C adatom on Ru(0001) precovered with 3.9 C atoms per nm², lateral cell area: 1.02 nm²; optB88-vdW//rev-vdW-DF2 (remark: the same calculation in rev-vdW-DF2 missed its lab check on clean surfaces; the layer rearranges into a higher form than its reference, and a lower one may exist; the search may have missed a lower arrangement of the layer); formation energy (against CH4(g) and H2(g)) 2.02 eV; change in adsorption energy from the clean surface (positive if weaker) 0.87 eV